compound  symmetry  case  measured  theory  remark  result
SrPbMnS4  Fdd2  -  -  r²SCAN+rVV10  -  volume 25.4 Å³ per atom
MnFe3Al4  I4/mmm  double counting: fixed, bands: pbesol, kelvin: 600  -  PBEsol+DMFT at 600 K with a fixed double counting  -  magnetic ions' share of the states at the poorer edge of the gap by DMFT, taken as 0 if there is no gap or a wide band sets it 0.00 %
BaAg2GeTe4  I222  -  -  r²SCAN+rVV10  -  shear modulus 12 GPa; Young's modulus 33 GPa
Cu4S3Br  Pmn2_1  (110) face  -  r2SCAN meta-GGA  -  work function 5.94 eV
Na2W2O7  Cmc21  -  Na2W2O7 (Cmce): formation enthalpy -2401 kJ/mol  r2SCAN meta-GGA  -  formation energy -2.34 eV per atom
Bi2VO5  Ama2  -  -  r²SCAN+U  -  lead of the best altermagnetic order over the best other -33.9 meV per magnetic atom
Mg2NiH4  C2/c  (31-1) surface, no spin  -  r2SCAN meta-GGA  -  surface energy 0.64 J/m²
MgZn2Se3  Cc  -  -  r²SCAN+rVV10  -  bulk modulus 61 GPa
BaSrSiO4  P-3m1  -  -  r2SCAN meta-GGA  -  density 4.82 g/cm³; energy above competing phases 95 meV/atom; cohesive energy 6.04 eV/atom
HfFeAl  Amm2  (011) face  -  r2SCAN meta-GGA  -  surface energy 2.21 J/m²
BaCdS2  Pmc21  start: HSE06  -  GW (G₀W₀@HSE06)  -  calculated band gap 2.95 eV
MgPtO3  R-3  -  -  AFQMC on cohesion (with the RPA's size correction)  -  cohesive energy by AFQMC 4.697 eV per atom; share of the cohesive energy that comes from correlation 51 %
EuHfF7  P21  -  -  HSE06 hybrid DFT  -  calculated least direct gap 5.21 eV
Mg2SeS  R-3m  -  -  diffusion Monte Carlo on cohesion (with LDA's fixed nodes, against r²SCAN+rVV10)  -  correction by diffusion Monte Carlo to the cohesive energy -0.22 eV per atom
BiSb3Se6  P21/m  -  -  r²SCAN+rVV10  -  shear modulus 10 GPa; Young's modulus 26 GPa
NaCl-type lanthanum monosulfide  -  -  -  r2SCAN meta-GGA  -  net magnetic moment 0.00 μB per atom
FeCo6  R-3  -  -  r2SCAN meta-GGA  -  net magnetic moment 1.94 μB per atom
MgCd2S3  Cmc2_1  -  -  r2SCAN meta-GGA  -  shear modulus 18 GPa; Young's modulus 49 GPa
HgNb2O6  C2/m  -  -  r2SCAN meta-GGA  -  bulk modulus 110 GPa
Cs2BeO2  P2_1/c  -  -  r2SCAN meta-GGA  -  shear modulus 7 GPa; Young's modulus 20 GPa
Ca6Mg7H26  C2/m  -  -  r2SCAN meta-GGA  -  density 1.72 g/cm³; energy above competing phases 26 meV/atom; cohesive energy 2.61 eV/atom
CaVO2  R-3m  -  -  r²SCAN+U+rVV10  -  largest atomic moment 2.19 μB; magnetisation 0.00 T; lead of parallel spins over the best other order -137 meV per magnetic atom
Ag2S3  C2/c  -  -  HSE06 hybrid DFT  -  formation energy 0.00 eV per atom
NaLiV2O6  C2/c  -  -  r2SCAN meta-GGA  -  formation energy -2.52 eV per atom
Ni3Zn  I4/mmm  -  -  derived from the RPA on formation and cohesion (on r²SCAN's orbitals)  -  formation energy of a compound per Zn atom by the RPA -0.68 eV
Ti3Te4  P6_3/m  -  -  r2SCAN meta-GGA  the magnetic order is undecided  largest atomic moment 0.93 μB; magnetisation 0.07 T; size of the spin polarisation at Fermi level 11 %; lead of parallel spins over the best other order -33 meV per magnetic atom
D03 triiron silicide  -  double counting: fixed, kelvin: 600  -  PBEsol+DMFT at 600 K with a fixed double counting  -  magnetic ions' share of the states at the poorer edge of the gap by DMFT, taken as 0 if there is no gap or a wide band sets it 0.00 %
Sr2AuSb  Fm-3m  -  -  AFQMC on the volume (with the RPA's size correction)  -  bulk modulus by AFQMC 40.3 GPa; volume by AFQMC 29.93 Å³ per atom; correction by AFQMC to the volume -2.4 %
Co2TiSi  Fm-3m  (110) surface  -  r2SCAN meta-GGA  -  work function 4.37 eV
Co21Sn2B6  Fm-3m  -  -  DFT (PBEsol)  -  shear modulus 106 GPa; Young's modulus 278 GPa
bismuth phosphate  P2_1/m  -  -  r2SCAN meta-GGA  -  shear modulus 37 GPa; Young's modulus 92 GPa
Ba2VO4  P2_1/c  -  -  r²SCANh  the magnetic order is undecided  net magnetic moment 0.14 μB per atom